Compound	Space group	Functional	Result	measured
monoclinic germanium arsenide	-	r²SCAN+D4	crystal density 5.14 g/cm3; decomposition energy (negative if stable) -12 meV/atom	density = 5.37 g/cm³ (SiAs type, directly measured density)
Ca4MgO5	I4	r²SCAN	crystal density 3.39 g/cm3; decomposition energy (negative if stable) 66 meV/atom; E$_{coh}$ 5.53 eV atom⁻¹	-
Pt$_{5}$CdP	P4/mmm	r²SCAN	crystal density 16.90 g/cm3; decomposition energy (negative if stable) -56 meV/atom; E$_{coh}$ 5.11 eV atom⁻¹; N(E$_{F}$) 0.39 per eV per atom	-
Cr$_{5}$Si	Cmmm	r²SCAN	crystal density 6.50 g/cm3; decomposition energy (negative if stable) 44 meV/atom; E$_{coh}$ 3.75 eV atom⁻¹; N(E$_{F}$) 0.78 per eV per atom	-
HfV2Al4	I4/mmm	r²SCAN	crystal density 5.83 g/cm3; E$_{coh}$ 4.72 eV atom⁻¹; N(E$_{F}$) 0.25 per eV per atom	-
HgZnTe2	P-4m2	r²SCAN	crystal density 6.80 g/cm3; decomposition energy (negative if stable) 13 meV/atom; E$_{coh}$ 1.99 eV atom⁻¹	-
CaGe$_{2}$B$_{2}$O$_{8}$	P$\bar{1}$	r²SCAN+rVV10	crystal density 4.68 g/cm3; decomposition energy (negative if stable) 87 meV/atom; E$_{coh}$ 5.88 eV atom⁻¹	-
YThPd$_{2}$	Pmc2$_{1}$	r²SCAN	crystal density 9.48 g/cm3; decomposition energy (negative if stable) -8 meV/atom; E$_{coh}$ 5.42 eV atom⁻¹; N(E$_{F}$) 0.91 per eV per atom	-